{"formula": "wz-GaN with a cation-site Nd concentration of 8.33%", "case": "0 GPa, one Ga44Nd4N48 quasirandom supercell, lowest of the unconstrained ferroelectric switching paths found, 48 formula units", "xc": "DFT-PBEsol", "remark": "not checked against measurements", "switching barrier E_b [meV per formula unit]": 88.6}
{"formula": "polar Pca2₁ phase of Hf0.5Zr0.5O2 with 18.8 cat.% Ti", "case": "stress-free, one SQS (Hf13Zr13Ti6O64), homogeneous switching, polar layers become spacers and spacers become polar", "xc": "DFT-r2SCAN", "remark": "not checked against measurements", "switching barrier E_b [meV per formula unit]": 14.1, "relative energy of the reversed state (initial state = 0, dopants not redistributed) [meV per formula unit]": -11.1, "ferroelectric polarization P_s along c, half of the total reversal 2P_s [μC cm⁻²]": 40.9}
{"formula": "wz-AlN with a cation-site Er concentration of 4.17%", "case": "0 GPa, one Al46Er2N48 quasirandom supercell, lowest of the unconstrained ferroelectric switching paths found, 48 formula units", "xc": "r2SCAN+rVV10", "remark": "not checked against measurements", "switching barrier E_b [meV per formula unit]": 84.5}
{"formula": "wurtzite-type GaN", "case": "-1% biaxially strained (0001) film, concerted polarization flip through the flat-layered hexagonal structure", "xc": "RPA@r2SCAN on r2SCAN+rVV10 geometries", "remark": "not checked against measurements", "switching barrier E_b [meV per formula unit]": 656.4}